First-principles data

formula	symmetry	case	theory	E_surf [J/m^2]
InNbO3	P1	(010) surface	r2SCAN meta-GGA	0.60
YMnSi	P4/nmm	(001) surface, no spin	r2SCAN+rVV10	0.95
AlBe3Nb2	P63/mmc	(10-11) facet	r2SCAN meta-GGA	2.63
InHo	Pm-3m	(111) facet	r2SCAN meta-GGA	1.08